Calculated properties

[MACE-MPA-0 (machine-learned potential)] In5Al2Sb7 (R3m): bulk modulus = 42 GPa
[DFT-PBEsol] tetragonal Mg2TeS (P4/mmm): bulk modulus = 60 GPa
[DFT-PBEsol] orthorhombic strontium hafnium oxide (SrHfO3) (Imma), uniaxial strain ε = -1% along [100]: computed band gap = 3.97 eV [experiment: unstrained SrHfO3 (cubic perovskite, Pm-3m): band gap = 6.1 eV]
[GFN1-xTB (tight binding)] orthorhombic Ge3Si5 (Cmm2) (remark: without LO-TO splitting): highest zone-center phonon = 435 cm-1